DFT results

formula, system, method, remark, net Ru growth per cycle (200 °C) [atoms/nm²], net Ru growth per cycle (300 °C) [atoms/nm²], net Ru growth per cycle (400 °C) [atoms/nm²]
"thermal atomic layer deposition of Ru on Ru(0001) from Ru(chd)(CO)₃ and CH₃OH, with the metal precursor dosed first", "doses: 10 Pa for 2 s then 100 Pa for 10 s, with 5 s purges, chd: 1,3-cyclohexadiene", a mean-field microkinetic model on r2SCAN+rVV10//rev-vdW-DF2 (worse than guessing on published processes), "this model missed its lab check; the model has no sink for the precursor's carbon, so any that stays limits growth; unlimited, CVD-like growth from an endless supply of gas, with solid C favoured", 190, 9500, 8600